DFT results

Q: What does r2SCAN+rVV10, for the best-conducting or the mean polarisation give for Na3Bi4Sb in P4/mmm?
A: The energy of the lowest plasmon for the best-conducting or the mean polarisation is 4.49 eV.

Task: estimate the PBEsol, for the best-conducting or the mean polarisation result for CaIr2Si2 in I4/mmm (wavelength: 532, thickness: 10).
Answer: energy of the lowest plasmon for the best-conducting or the mean polarisation 17.65 eV